Q: What does r2SCAN give for an O atom (bonded to 1 In, 2 Ga and 1 Zn; 3.50 Å from the defect) at an O vacancy holding one H (charge +1; as H on metal; the missing O was bonded to 2 In and 1 Zn; nearest metals In at 2.0 Å, In at 2.1 Å, Zn at 2.2 Å, Zn at 3.1 Å and Ga at 3.2 Å) in InGaZnO4 (amorphous, low density, 5.24 g/cm³) (remark: such values missed their lab check; a learned potential made the glass)?
A: The oxygen-17 quadrupolar coupling C_Q is 4.64 MHz and the η (EFG) is 0.29.